We ran r²SCAN+rVV10 on LaRu2As2 (No. 139) and found that its density of states within about 0.2 eV of the Fermi level is 0.473 states/eV per atom.

We ran SCAN on Sc3Te2Se (No. 164) (under uniaxial strain of -1.5% in the [0001] direction) and found that its density of states within about 0.2 eV of the Fermi level is 0.725 states/eV per atom.

We ran r²SCAN+rVV10 on NbGa (No. 65) and found that its density of states within about 0.2 eV of the Fermi level is 0.403 states/eV per atom and its mean Fermi velocity is 5.798 10⁵ m/s.

We ran r²SCAN+SOC on Ta2MoN3 (R32) (+2% uniaxial strain along [0001], other dimensions held) and found that its density of states within about 0.2 eV of the Fermi level is 0.382 states/eV per atom, its energy relative to the unstrained cell is 10.01 meV/atom and its uniaxial stress, positive in tension is 15.02 GPa.

When PdSe2F (C2221) (+3% uniaxial strain along [100]) is calculated with r²SCAN-L, the density of states within about 0.2 eV of the Fermi level is 0.527 states/eV per atom, the energy relative to the unstrained cell is 1.557 meV/atom and the uniaxial stress, positive in tension is 1.012 GPa.

When Sr3Ga2SnSi (No. 44) ([001], [100] shear strain component = +2.25%) is calculated with DFT (LDA), the density of states within about 0.2 eV of the Fermi level is 0.316 states/eV per atom.

When NbRuPdCu (No. 47) (cell parameters taken from NbRuNiCu) is calculated with DFT-r2SCAN, the density of states within about 0.2 eV of the Fermi level is 0.254 states/eV per atom and the mean Fermi velocity is 4.791 10⁵ m/s.

We ran DFT (LDA) on SrZn2In (No. 216) and found that its density of states within about 0.2 eV of the Fermi level is 0.333 states/eV per atom, its elastic constant C11 is 66.60 GPa, its elastic constant C12 is 40.54 GPa and its elastic constant C44 is -23.70 GPa.

When Lu2ScInO (No. 123) (cell parameters taken from Y2ScInO) is calculated with DFT-PBEsol, the density of states within about 0.2 eV of the Fermi level is 0.754 states/eV per atom.

When NbPdGe (No. 187) (cell parameters taken from HfPdGe) is calculated with DFT (LDA), the density of states within about 0.2 eV of the Fermi level is 0.770 states/eV per atom and the mean Fermi velocity is 2.757 10⁵ m/s.

We ran DFT-r2SCAN on W4AlGe (No. 97) and found that its density of states within about 0.2 eV of the Fermi level is 0.578 states/eV per atom.

We ran mBEEF on TiTa4 (No. 166) ((0001) biaxial strain, ε∥ = -3.6%, ε⊥ = 0) and found that its density of states within about 0.2 eV of the Fermi level is 1.413 states/eV per atom, its energy relative to the unstrained cell is 65.63 meV/atom and its mean in-plane stress, positive in tension is -17.45 GPa.

When SrIr2In2 (No. 139) is calculated with DFT (LDA), the density of states within about 0.2 eV of the Fermi level is 0.451 states/eV per atom.

When BaSbAs (No. 11) is calculated with HISS (remark: doubtful), the density of states within about 0.2 eV of the Fermi level is 0.231 states/eV per atom.

When TiRh2 (No. 65) (ε_biax = -0.5% in the (001) plane) is calculated with DFT-HSE06, the density of states within about 0.2 eV of the Fermi level is 0.447 states/eV per atom, the energy relative to the unstrained cell is 0.836 meV/atom and the mean in-plane stress, positive in tension is -1.807 GPa.

We ran DFT (LDA) on PdNiSn (P4/nmm) and found that its density of states within about 0.2 eV of the Fermi level is 0.267 states/eV per atom.